Simulation summary

triclinic C$_{14}$H$_9$IN$_2$ (P$\bar{1}$) by r2SCAN+rVV10 -> mean Bader basin volume (C) 10.6 Å³, mean Bader basin volume (H) 6.2 Å³, mean Bader basin volume (N) 19.6 Å³, mean Bader basin volume (I) 45.0 Å³
Cm6TeO12 (R-3) by r2SCAN -> mean Bader basin volume (Cm) 17.5 Å³, mean Bader basin volume (Te) 9.0 Å³, mean Bader basin volume (O) 14.2 Å³
orthorhombic TlV$_2$O$_{13}$I$_3$ (Ima2) by r2SCAN -> mean Bader basin volume (Tl) 32.0 Å³, mean Bader basin volume (V) 6.5 Å³, mean Bader basin volume (I) 15.2 Å³, mean Bader basin volume (O) 15.0 Å³
monoclinic Ag$_3$LiTe$_2$ (C2/m) by r2SCAN -> mean Bader basin volume (Li) 4.6 Å³, mean Bader basin volume (Ag) 20.5 Å³, mean Bader basin volume (Te) 40.3 Å³
orthorhombic Hg$_3$Cs$_2$Se$_4$ (Ibam) by r2SCAN+rVV10 -> mean Bader basin volume (Cs) 37.0 Å³, mean Bader basin volume (Hg) 26.6 Å³, mean Bader basin volume (Se) 33.8 Å³
tetragonal AgMgCa$_6$ (I4/mmm) by r2SCAN -> mean Bader basin volume (Ca) 29.9 Å³, mean Bader basin volume (Mg) 54.9 Å³, mean Bader basin volume (Ag) 49.7 Å³
SrMnFeC2 (I-4m2) by r2SCAN -> mean Bader basin volume (Sr) 18.2 Å³, mean Bader basin volume (Mn) 9.9 Å³, mean Bader basin volume (Fe) 10.5 Å³, mean Bader basin volume (C) 14.5 Å³
trigonal MnLiKBr$_6$ (P312) by r2SCAN+U+rVV10 -> mean Bader basin volume (K) 22.1 Å³, mean Bader basin volume (Li) 3.6 Å³, mean Bader basin volume (Mn) 9.8 Å³, mean Bader basin volume (Br) 38.2 Å³